First-principles data

[GAM] Rb2CdZn2O4 (C2/m), (110) surface, 6.5 Å film: IP = 3.9 eV
[r2SCAN meta-GGA] Sr2P (Fd-3m, cubic): computed energy band gap = 0.0 eV
[DFT (PBEsol)] MnAsS4, neutral As-on-S antisite (AsS) (next to 1 As and 2 Mn) in a sheet, cell size N_atoms = 36: vacuum work function = 5.7 eV
[HSE06 hybrid DFT] (100)-oriented Sr2CuFeO3S surface (P4/nmm, tetragonal), t_film = 9.6 Å: IP = 3.7 eV